Au1 Ba2 (space group P$\bar{3}$m1) by r2SCAN+SOC → mean atomic volume 50.5 Å3/atom
Co1 Mn2 Zn1 (space group P4mm), (100) plane strained biaxially by -0.75% by PBEsol+DMFT → maximum dynamically screened moment of a d shell in the paramagnetic state 3.484 μB, maximum equal-time d-shell moment 3.633 μB
Sn7Ge3PbSi (space group P3m1) by PBEsol → mean atomic volume 30.9 Å3/atom
Au3 Pt1 (space group P4/mmm) by HISS → calculated band gap 0.00 eV
In1 N3 Sc2 (space group I4/mmm), at a pressure of 20 GPa by r2SCAN → calculated band gap 0.78 eV
ordered Cd$_{0.4}$Hg$_{0.6}$Te (space group R3m), (0001) biaxial strain, ε$_∥$ = -3%, ε$_⊥$ = 0 by r2SCAN → lowest optical-branch frequency at the BZ center (negative for an imaginary mode) 14.35 cm⁻¹
Sn3Si5 (space group R3m), at 4 GPa by r2SCAN (remark: without LO-TO splitting) → highest optical phonon frequency at Γ 489 cm⁻¹
Au2 Ba1 Sn1 Te4 (space group I222) by HSE06 → mean atomic volume 35.7 Å3/atom
Ba2 Ga1 Nb1 O6 (space group Fm$\bar{3}$m), (111) plane strained biaxially by -3% by PBEsol → static dielectric constant κ 25.8
Ruddlesden-Popper Ba$_2$ZrO$_4$ (space group I4/mmm), (001) plane strained biaxially by -4.5% by PBEsol → lowest optical-branch frequency at the BZ center (negative for an imaginary mode) 93.69 cm⁻¹, direction-averaged optical dielectric constant 4.612, directionally averaged long-wavelength refractive index 2.147, optical birefringence (extraordinary minus ordinary) -0.010
ordered W$_{0.5}$Mo$_{0.5}$Se$_{1.5}$Te$_{0.5}$ (space group P3m1) by vdW-DF3-opt2 → mean atomic volume 21.6 Å3/atom
AgCd2InS4 (space group I-42m), -1.5% biaxial strain in the (001) plane by PET-OMat-S (machine-learned potential) → lowest optical-branch frequency at the BZ center (negative for an imaginary mode) 39.88 cm⁻¹
C4 Pt1 Si4 Sn1 (space group P3m1), (11$\bar{2}$0) plane strained biaxially by +1.5% by BLYP → calculated band gap 0.00 eV
ordered Sc$_{0.5}$In$_{0.25}$Al$_{0.25}$N (space group Cmmm), (100) plane strained biaxially by -3% by SevenNet-0 (machine-learned potential) → mean atomic volume 10.7 Å3/atom
HgZn2SeTe2 (space group Imm2) by r2SCAN → CBM effective mass 0.07 m0
ZrTaC2 (space group R-3m) by PBEsol → average DOS within approximately ±0.2 eV of the Fermi level 0.284 states/eV per atom, mean Fermi speed 7.226 10⁵ m/s, isotropically averaged Drude plasma energy 6.058 eV, ħω_p,ab 5.912 eV, intraband plasma frequency ω$_p$ (E ∥ c) 6.338 eV, orientation-averaged ρλ product 10.40 10⁻¹⁶ Ω m²
In1 Mg2 (space group I4/mmm) by optB88-vdW → mean Fermi speed 11.55 10⁵ m/s
Hf4ZnGaC2 (space group P-6m2) by SOGGA11 → calculated band gap 0.00 eV
Au3 Rh1 Ta4 (space group I4/mmm) by WC → calculated band gap 0.00 eV
HfZrMoN2 (space group R3m) by PBEsol → bulk elastic modulus 250 GPa
Ag1 Ba1 S3 Y1 (space group Cmcm) by r2SCAN → ρ$_{calc}$ 4.879 g cm⁻³, mean distance to the closest neighbouring atom 2.654 Å, unit-cell edge length a 4.127 Å, b 13.72 Å, c-axis lattice parameter 10.35 Å, S-site bond distance averaged over the first neighbor shell 2.759 Å
As2 Ca1 (space group P2$_1$/m) by LDA (remark: without LO-TO splitting) → highest optical phonon frequency at Γ 245 cm⁻¹
RuNi3Al4 (space group P4/mmm) by LDA → average DOS within approximately ±0.2 eV of the Fermi level 0.476 states/eV per atom
RbCuSe (space group P-6m2) by r2SCANh → calculated band gap 1.10 eV
Be1 Bi2 Cs2 K2 (space group R$\bar{3}$m) by r2SCAN+D3(BJ) → mean atomic volume 46.9 Å3/atom
Ag1 Br3 Mg1 (space group R$\bar{3}$) by r2SCAN → ΔE$_f$ -1.30 eV per atom
Ga2 Ge2 Sr1 (space group P$\bar{3}$m1) by LDA → mean atomic volume 22.1 Å3/atom
Mg1 Pd2 Zr1 (space group Fm$\bar{3}$m) by r2SCAN → mean atomic volume 17.3 Å3/atom
Ga1 I4 In2 Na1 (space group P2/m) by mBJ → calculated band gap 1.79 eV
TiSnO4 (space group I41md) by PBEsol → Γ-point frequency of the computational cell's topmost phonon branch 755.8 cm⁻¹, energy of mixing ΔE$_{mix}$ (reference states: TiO$_2$ and SnO$_2$, both in space group P42/mnm) 44.74 meV atom⁻¹
NbRhSn (space group F-43m), +1.5% uniaxial strain along [111] by r2SCAN → E$_{strain}$ 2.459 meV atom⁻¹, stress along the uniaxial loading direction (positive for tension) 2.798 GPa
MgHf2O5 (space group Cmcm) by MACE-MPA-0 (machine-learned potential) → ΔE$_f$ -3.48 eV per atom